First-principles data

When an O atom (bonded to 1 In and 2 Ga at 1.84 to 2.11 Å) (the lower in coupling of 2 such) in low-density non-crystalline InGaZnO4 (mass density 4.75 g/cm³) (defect-free, quenched sample 5) is calculated with r2SCAN with semicore states (remark: such values missed their lab check; a learned potential made the glass), the quadrupole coupling C_Q of ¹⁷O is 5.09 MHz.